With r²SCAN+rVV10, we obtain for a single Co atom adsorbed on the Pt(111) surface at 1/4 ML C coverage (remark: this method missed its lab check on metal adatoms; the program warned about an electronic state; the added element's arrangement is assumed) an adsorption energy from the free atom (negative if bound) of -4.061 eV.
With PBEsol, we obtain for a single Na adatom on Si(100)-(2×1), with one H on each dimer atom (remark: the same calculation in r2SCAN+rVV10 missed its lab check on metal adatoms) an adsorption energy from the free atom (negative if bound) of -1.176 eV.
With r²SCAN+rVV10, we obtain for an isolated Zr adatom on Au(100) (remark: this method missed its lab check on metal adatoms; the adatom is metastable, as it's lower once it enters or rearranges the surface) an adsorption energy from the free atom (negative if bound) of -5.651 eV.
With r²SCAN+rVV10, we obtain for an isolated H adatom on Ir(100) (remark: not checked against measurements) an adsorption energy from the free atom (negative if bound) of -3.122 eV.
With r²SCAN+rVV10, we obtain for an isolated Ag adatom on Mg(0001) (remark: this method missed its lab check on metal adatoms) an adsorption energy from the free atom (negative if bound) of -2.388 eV.
With RPBE, we obtain for the Mo adatom on pseudomorphic 2 ML Ti/Ta(110) (remark: the same calculation in r2SCAN+rVV10 missed its lab check on metal adatoms; the added element's arrangement is assumed) an adsorption energy from the free atom (negative if bound) of -4.073 eV.
With RPBE, we obtain for a single Ru adatom on two layers of pseudomorphic Cu on Mo(110) (remark: the same calculation in r2SCAN+rVV10 missed its lab check on metal adatoms; the adatom is metastable, as it's lower once it enters or rearranges the surface; the adatom is partly embedded, or the surface buckles under it; probably depends on the cell's size; functionals disagree on its spin; the added element's arrangement is assumed) an adsorption energy from the free atom (negative if bound) of -3.689 eV.
With RPBE, we obtain for an adsorbed Ir monomer on compressively strained Ni(111) (1.5%, biaxial) (remark: the same calculation in r2SCAN+rVV10 missed its lab check on metal adatoms) an adsorption energy from the free atom (negative if bound) of -4.446 eV.
Calculations on an isolated B adatom on W(100) with RPBE (remark: not checked against measurements) yield an adsorption energy from the free atom (negative if bound) of -7.296 eV.
With PBEsol, we obtain for a single Zr adatom on Al(111) (remark: the same calculation in r2SCAN+rVV10 missed its lab check on metal adatoms) an adsorption energy from the free atom (negative if bound) of -4.856 eV.
With r²SCAN+rVV10, we obtain for a single Mn adatom on Cu(110) under 1.5% of biaxial tension (remark: this method missed its lab check on metal adatoms) an adsorption energy from the free atom (negative if bound) of -3.149 eV.
Calculations on a single Na adatom on Rh(111) with r²SCAN+rVV10 (remark: this method missed its lab check on metal adatoms; the slab's magnetism may be an artefact) yield an adsorption energy from the free atom (negative if bound) of -2.611 eV.